First-principles data

WSi2 (I4/mmm), Pt on W's site at the stacking fault on (110), with a shift of 1/4[1-11] / r2SCAN meta-GGA (remark: not checked against measurements) / segregation energy (on the site nearest the fault plane, negative if bound): 0.334 eV / segregation energy (on the lowest site near the fault, negative if bound): -0.385 eV